OFR2 run on CInNbZr in P-3m1, trigonal finished: density of states within about 0.2 eV of the Fermi energy = 0.325 states/eV per atom
DFT-PBEsol run on GaB5P6 in P3m1, -3% biaxial strain in the (10-10) plane finished: volume = 12.1 Å³ per atom
hybrid DFT (HSE06) run on Cu4Mg3Sn in I4/mmm, tetragonal, on the lattice of Mg3Cu4Al finished: density of states within about 0.2 eV of the Fermi energy = 0.190 states/eV per atom
HSE12 run on AlCdSbTe in R3m, rhombohedral finished: theoretical band gap = 2.00 eV
DFT-PBEsol run on M'-YTaO4 in P2/c finished: E − E(P21) = -61.71 meV atom⁻¹
DFT (LDA) run on C8H7ClO2Ru in P-1, triclinic (remark: doubtful) finished: harmonic average of the effective mass of holes over crystal directions = 7.845 m_e
DFT (r2SCAN) run on CaCu2GaY in Imm2, orthorhombic finished: density of states within about 0.2 eV of the Fermi energy = 0.433 states/eV per atom, Hill shear modulus = 32.88 GPa, Hill Young's modulus EH = 85.45 GPa, Voigt-Reuss-Hill Poisson ratio ν_VRH = 0.299, longitudinal sound velocity vl (polycrystalline) = 4.583 km s⁻¹, polycrystalline shear wave velocity = 2.453 km s⁻¹
DFT (r2SCAN) run on AgLaMgSn2 in I-4m2, tetragonal finished: formation energy per atom = -0.51 eV atom⁻¹
PET-OMAD-S (machine-learned potential) run on MoCu in Pnma finished: formation energy per atom = 0.25 eV atom⁻¹
BEEF-vdW run on Ag2LaY3 in P4/mmm, tetragonal finished: frequency of the lowest Γ-point optical mode (negative values denote imaginary frequencies) = 58.25 1/cm
SevenNet-l3i5+D3(BJ) (machine-learned potential) run on Ba3Mg2Cu2As4 in P-3m1, on the lattice of Ba3Mg2Cu2Sb4 finished: incompressibility = 22 GPa
MS-PBEl run on inverse spinel Fe3O4, +4.5% shear strain between [110] and [001] finished: max. atomic spin moment ms = 3.765 μB; vs experiment: unstrained Fe3O4 (Fd-3m): ordered moment = 3.82 μB (for Fe, A site, polarized neutron diffraction)
PET-OMat-S (machine-learned potential) run on GaNbZn in P63/mmc, hexagonal (remark: without LO-TO splitting) finished: highest-frequency Γ mode without LO–TO splitting = 241 1/cm
rVV10 run on CBrN in Pmmn finished: volume = 21.4 Å³ per atom
PBEsol+DMFT run on Pt2S3Se3Ti in P3m1, trigonal finished: theoretical band gap = 0.00 eV
OFR2 run on HfAuZn4 in P6/mmm, -2.4% uniaxial strain along [0001], other dimensions held finished: theoretical band gap = 0.00 eV